Calculated properties

Sr₂MnTaO₆ (C2/m, #12) | HSE06 | calculated minimum direct energy gap: 2.58 eV | calculated energy gap including spin-orbit interaction: 2.58 eV
TlPd(SO4)2 (P-1) | HSE06 | calculated minimum direct energy gap: 2.39 eV
BiCmTe3 (R3m) | HSE06 | calculated minimum direct energy gap: 1.34 eV
CsSrCrCl6 (P312) | HSE06 | calculated minimum direct energy gap: 4.34 eV
Cs₃RbK₂Bi₂ (P3m1, #156) | HSE06 | calculated minimum direct energy gap: 0.58 eV | calculated energy gap including spin-orbit interaction: 0.08 eV | calculated minimum direct band gap with spin-orbit coupling: 0.08 eV
GdNiO₂ (C2/m, #12) | HSE06 | calculated minimum direct energy gap: 3.03 eV
Na₂MnSnSe₄ (I-4, #82) | HSE06 | calculated minimum direct energy gap: 2.21 eV | calculated energy gap including spin-orbit interaction: 2.19 eV
C₂₀H₁₆Cl₂N₄O₈Pt (P-1, #2) | HSE06 | calculated minimum direct energy gap: 3.54 eV | calculated energy gap including spin-orbit interaction: 3.38 eV | calculated minimum direct band gap with spin-orbit coupling: 3.49 eV
In₂Ti₂O₇ (C2/m, #12) | GW (G0W0 from r²SCAN) | calculated minimum direct energy gap: 5.22 eV | quasiparticle renormalization factor Z at the VBM: 0.75 | renormalisation factor Z at the conduction-band minimum: 0.80 | calculated energy gap including spin-orbit interaction: 5.22 eV | calculated minimum direct band gap with spin-orbit coupling: 5.22 eV
KPaI₆ (C2/m, #12) | HSE06 | calculated minimum direct energy gap: 2.48 eV | calculated energy gap including spin-orbit interaction: 2.24 eV | calculated minimum direct band gap with spin-orbit coupling: 2.24 eV
CaMgGe₂S₆ (C2/c, #15) | HSE06 | calculated minimum direct energy gap: 2.43 eV | calculated energy gap including spin-orbit interaction: 2.35 eV
Na₆PdF₁₂ (P-1, #2) | HSE06 | calculated minimum direct energy gap: 2.16 eV
KNaRuBr₆ (P312, #149) | HSE06 | calculated minimum direct energy gap: 1.60 eV
Ba₄Co₆F₁₉ (C2, #5) | r²SCAN+U | calculated minimum direct energy gap: 1.29 eV
SrBi2OsO8 (Cmmm) | HSE06 | calculated minimum direct energy gap: 0.75 eV | calculated energy gap including spin-orbit interaction: 0.51 eV | calculated minimum direct band gap with spin-orbit coupling: 0.72 eV
SbH₃C₂O₄F₆ (Cc, #9) | r²SCAN+rVV10 | calculated minimum direct energy gap: 3.89 eV | calculated energy gap including spin-orbit interaction: 3.83 eV
BiMnSe₂Cl (C2/m, #12) | HSE06 | calculated minimum direct energy gap: 2.02 eV | calculated energy gap including spin-orbit interaction: 1.41 eV
RbVO₂(SO₄)·3H₂O (P2₁, #4) | HSE06 | calculated minimum direct energy gap: 4.72 eV | calculated energy gap including spin-orbit interaction: 4.69 eV
α-zirconium sulfate | HSE06 | calculated minimum direct energy gap: 5.51 eV | calculated energy gap including spin-orbit interaction: 5.49 eV
RbNbOI4 (C2) | HSE06 | calculated minimum direct energy gap: 1.62 eV | calculated energy gap including spin-orbit interaction: 1.44 eV | calculated minimum direct band gap with spin-orbit coupling: 1.44 eV
Rb₂Ni₃F₈ (C2/m, #12) | r²SCAN+U | calculated minimum direct energy gap: 4.86 eV
T2-MgAl₂C₂ (P-3m1, #164) | GW (G0W0 from r²SCAN) | calculated minimum direct energy gap: 4.10 eV | quasiparticle renormalization factor Z at the VBM: 0.78 | renormalisation factor Z at the conduction-band minimum: 0.81
CsNd(SeO3)2 (C2/c) | HSE06 (remark: 4f levels left out) | calculated minimum direct energy gap: 5.55 eV
NaAg2LaCl6 (R-3) | HSE06 | calculated minimum direct energy gap: 4.82 eV | calculated energy gap including spin-orbit interaction: 4.72 eV